{"compound": "Hf₀.₃₃₃₃O₀.₆₆₆₇ glass", "system": "Vac_{Hf} defect, average over sites", "method": "HSE06", "remark": "this method missed its lab check; a learned potential made the glass; only 2 of 6 sites gave a value", "vertical level above valence band (charge -4 to -3) [eV]": 0.58, "vertical level below conduction band (charge -4 to -3) [eV]": 4.95}